Computed values

formula  method  result
In0.1875Al0.25Ga0.5625As/Al0.1875Ga0.8125As0.125P0.875 interface, (001) orientation, at the in-plane lattice constant of GaAs  HSE06 + spin-orbit coupling  ΔE_c (Al0.1875Ga0.8125As0.125P0.875 relative to In0.1875Al0.25Ga0.5625As) -0.0247 eV; ΔE_v (In0.1875Al0.25Ga0.5625As relative to Al0.1875Ga0.8125As0.125P0.875) 0.288 eV; calculated band gap of In0.1875Al0.25Ga0.5625As 1.43 eV; calculated band gap of Al0.1875Ga0.8125As0.125P0.875 1.69 eV
In0.125Al0.375Ga0.5N/Al0.125Ga0.875N on ZnO(0001)  HSE06 + spin-orbit coupling  ΔE_c (Al0.125Ga0.875N relative to In0.125Al0.375Ga0.5N) 0.0267 eV; calculated band gap of Al0.125Ga0.875N 3.25 eV